{"formula": "monoclinic Ca3Cu3Ga8", "sg": "#12", "xc": "r²SCAN", "imaginary part of the interband dielectric function at 0.5 eV": 70, "imaginary part of the interband dielectric function at 0.75 eV": 60, "imaginary part of the interband dielectric function at 1 eV": 48, "imaginary part of the interband dielectric function at 1.25 eV": 43, "imaginary part of the interband dielectric function at 1.5 eV": 39, "imaginary part of the interband dielectric function at 2 eV": 22}
{"formula": "triclinic Ac2FePuO8", "sg": "#2", "xc": "HSE06", "calculated band gap Eg [eV]": 2.11}
{"formula": "hexagonal Sc2BiP", "sg": "#194", "xc": "HSE06", "calculated fundamental gap including spin–orbit effects [eV]": 0.00}
{"formula": "tetragonal Ga5Al", "sg": "#140", "xc": "r²SCAN", "imaginary part of the interband dielectric function at 3 eV": 8.1, "imaginary part of the interband dielectric function at 5 eV": 1.7}